Computed values

We ran HSE06 ΔSCF on r2SCAN+rVV10 geometries on a C atom (bonded to 3 H and C; 2.4 Å above the adsorbate-free surface's top heavy atom; one of 2 alike) of intact adsorbed AlEt3 on clean AlN(10-10) surface (coverage 1.08 per nm²) (remark: its lab check passed, but had no case like this; partly dissociated, with a bond stretched by over 18%; at best metastable, as a reacted form is lower) and found that its core-level C 1s binding energy (from the vacuum level of the adsorbate-free surface, calibrated to one measured line) is 289.86 eV.
We ran HSE06 ΔSCF on r2SCAN+rVV10 geometries on a C atom (bonded to H and 2 C; one of 5 alike) of intact adsorbed aniline on α-Al2O3(0001) after hydroxylation, with 5.1 OH/nm² in terminal and 5.1 OH/nm² in bridging positions (coverage 0.73 per nm²) (remark: at best metastable, as a reacted form is lower; a bond of the surface opens) and found that its core-level C 1s binding energy (from the vacuum level of the adsorbate-free surface, calibrated to one measured line) is 291.33 eV.
When a C atom (bonded to H, 2 C and Hf; one of 10 alike) of intact adsorbed HfCp2Cl2 on Mo(110), with half a layer of O in threefold hollows (2×1) (coverage 0.89 per nm²) is calculated with r2SCAN ΔSCF on r2SCAN+rVV10 geometries (remark: its lab check passed, but had no case like this; the hole is probably overscreened in this small cell), the core-level C 1s binding energy (from the Fermi level, calibrated to one measured line) is 285.22 eV.
We ran PBEsol ΔSCF on r2SCAN+rVV10 geometries on a C atom (in a molecule with no bond to the surface; bonded to 2 H, N and C; one of 4 alike) of intact adsorbed Hf(NEtMe)4 on α-cristobalite SiO2(101) with 2.4 OSiMe3 and 2.4 OH per nm² (coverage 0.61 per nm²) (remark: its lab check passed, but had no case like this; one of several forms of this termination) and found that its core-level C 1s binding energy (from the vacuum level of the adsorbate-free surface, calibrated to one measured line) is 290.15 eV.
We ran HSE06 ΔSCF on r2SCAN+rVV10 geometries on a C atom (in C3H7O; bonded to 3 H and C; one of 2 alike) of reacted AlMe2(OiPr) (split into Al (on N), 2 × CH3 (on Si) and C3H7O (on Si)) on beta-Si3N4 (0001) (clean surface) (coverage 0.67 per nm²) (remark: its lab check passed, but had no case like this; the surface is metastable, as it has a lower form; other products may be lower) and found that its core-level C 1s binding energy (from the vacuum level of the adsorbate-free surface, calibrated to one measured line) is 289.83 eV.
When a C atom (bonded to O and 2 Co; one of 2 alike) of gaseous dicobalt octacarbonyl (Co2(CO)8) (isolated molecule) is calculated with RPBE ΔSCF on r2SCAN+rVV10 geometries, the core-level C 1s binding energy (from the vacuum level, calibrated to one measured line) is 293.03 eV and the core-level C 1s binding-energy shift (relative to C bonded to 4 H in gaseous CH4) is 2.19 eV.
When a C atom (bonded to O and W, and to 3 W of the surface; C-O 1.38 Å, C-W 2.59 Å, C-surface W 2.02 to 2.29 Å; one of 2 alike) of intact adsorbed W(CO)6 on uncovered (110) face of tungsten (coverage 0.88 per nm²) is calculated with r2SCAN ΔSCF on r2SCAN+rVV10 geometries (remark: its lab check passed, but had no case like this; partly dissociated, with a bond stretched by over 18%; at best metastable, as a reacted form is lower), the core-level C 1s binding energy (from the Fermi level, calibrated to one measured line) is 284.30 eV.
When a C atom (in CHO2; bonded to H and 2 O) of reacted HCOOH (split into CHO2 (on Y) and H (on O)) on bare bixbyite Y2O3(111) (coverage 0.52 per nm²) is calculated with r2SCAN ΔSCF on r2SCAN+rVV10 geometries (remark: its lab check passed, but had no case like this; other products may be lower; less sure, as electrons probably drifted into a level that the hole pulls down), the core-level C 1s binding energy (from the vacuum level of the adsorbate-free surface, calibrated to one measured line) is 293.56 eV.
When a C atom (bonded to 3 H and C; one of 4 alike) of intact adsorbed Hf(NEtMe)4 on bare Al(111) (coverage 0.69 per nm²) is calculated with PBEsol ΔSCF on r2SCAN+rVV10 geometries (remark: its lab check passed, but had no case like this; the hole is probably overscreened in this small cell; a charge-transfer final state, so the main line may lie higher), the core-level C 1s binding energy (from the Fermi level, calibrated to one measured line) is 285.57 eV.
We ran r2SCAN ΔSCF on r2SCAN+rVV10 geometries on a C atom (in C6H15InN; bonded to 2 H, C and In) of the adsorbed product of the step O-H* + InMe2(dmp) → O-InMe(dmp)* + CH4 (dmp = 3-dimethylaminopropyl) on hydroxylated wurtzite ZnO(0001), with 5.6 bridging OH per nm² (coverage 0.92 per nm²) (remark: its lab check passed, but had no case like this; the slab has an unscreened polarization field; the slab's own field lowers the top's lines by roughly 0.2 eV against the substrate's; the product may have lower forms) and found that its core-level C 1s binding energy (from the vacuum level of the adsorbate-free surface, calibrated to one measured line) is 287.19 eV.
We ran r2SCAN ΔSCF on r2SCAN+rVV10 geometries on a surface C atom (bonded to 3 H, and to F of the adsorbate; 2.6 Å above the adsorbate-free surface's top heavy atom) beside reacted F2 (split into CH3F (with CH3 from the slab, with no bond to the surface) and F (on Si)) on Si(111), with one CH3 on each top Si atom (coverage 0.87 per nm²) (remark: other products may be lower) and found that its core-level C 1s binding energy (from the vacuum level of the adsorbate-free surface, calibrated to one measured line) is 291.91 eV.
We ran r2SCAN ΔSCF on r2SCAN+rVV10 geometries on a C atom (in CH3; bonded to 3 H, and to Si of the surface) of reacted Pt(MeCp)Me3 (split into C8H13Pt (on Ge and Si) and CH3 (on Si)) on clean, dimerized Si0.5Ge0.5(100) with p(2x2) dimer buckling (coverage 0.82 per nm²) (remark: its lab check passed, but had no case like this; one random arrangement of the alloy; other products may be lower) and found that its core-level C 1s binding energy (from the vacuum level of the adsorbate-free surface, calibrated to one measured line) is 288.83 eV.